DFT results

formula  space group  case  method  remark  result
4H-SiC  -  complex formed by substitutional vanadium on the Si site and substitutional Cl on the C site, on the quasi-cubic site of C and the quasi-cubic site of Si, net spin 1 μB at charge +3 and 2 μB at charge +2  r2SCAN  -  total mass-weighted distortion ΔQ (+3/+2) 1.28 amu^½ Å; max. atomic displacement, +3/+2 0.16 angstrom
aluminum arsenide AlAs  -  substitutional Ge on the Al site, total magnetic moment 0 μB for q = +1 and 1 μB for q = 0  HISS  -  total mass-weighted distortion ΔQ (+1/0) 1.79 amu^½ Å; max. atomic displacement, +1/0 0.09 angstrom
substitutional In on an Hf site near the amorphous HfO2/amorphous InGaZnO4 interface  -  a-HfO2 side, 2.1 Å from interface 1, site with 7 O nearest neighbors  HSE06  one site in one model; involves a charge at which the stack's own anions bond to each other; this method missed its lab check; includes rebonding  mass-weighted distortion ΔQ (+1/-1) 12.2 amu^½ Å
interstitial H near the interface of SiO2 on relaxed Si0.25Ge0.75(001)  -  site in a-SiO2 at 5.7 Å from interface no. 2, bound to 1 O in the +1 state and to 1 Si in the -1 state  HSE06  one site in one model; its depth differs with its charge; this method missed its lab check; includes rebonding  mass-weighted distortion ΔQ (+1/-1) 7.4 amu^½ Å
aluminum nitride AlN  -  complex formed by an Al vacancy and substitutional C on the N site, total magnetic moment 1 μB for q = -1 and 0 μB for q = -2  r2SCAN  one charge is never the lowest (negative U)  total mass-weighted distortion ΔQ (-1/-2) 0.90 amu^½ Å; max. atomic displacement, -1/-2 0.10 angstrom
beta-Ga2O3  C2/m  complex formed by a Ga vacancy and substitutional Mg on the Ga site, 4-fold O-coordinated Ga site (mean distance 1.84 Å) and 6-fold O-coordinated Ga site (mean distance 2.00 Å), total magnetic moment 2 μB for q = -2 and 1 μB for q = -3, metastable configuration for q = -2  HISS  the pair isn't bound at some charges; an unsure charge correction; its two charges lie on unlike sites  total mass-weighted distortion ΔQ (-2/-3) 2.97 amu^½ Å; max. atomic displacement, -2/-3 0.18 angstrom
gallium nitride GaN  -  complex formed by a Ga vacancy and substitutional S on the N site, total magnetic moment 1 μB for q = -1 and 0 μB for q = -2  r2SCAN  -  total mass-weighted distortion ΔQ (-1/-2) 1.49 amu^½ Å; max. atomic displacement, -1/-2 0.09 angstrom
diamond (C)  -  substitutional Pt, total spin moment of 2 μB in the 0 charge state and 3 μB in the -1 charge state, with a metastable structure in the 0 charge state  DD-r2SCAN  -  total mass-weighted distortion ΔQ (0/-1) 1.14 amu^½ Å; max. atomic displacement, 0/-1 0.10 angstrom